Calculations on K2AuI5 [C2/m] with r2SCAN yield a volume per atom of 43.1 Å³/atom.

With r²SCAN+rVV10, we obtain for a substitutional Sc impurity at the Ta site (site 2 of 2) in Ta2NbWS8 [P3m1] (1 in every 6 substituted) a density of electronic states g(E) within roughly 0.4 eV on either side of the Fermi level of 0.457 states/eV per atom.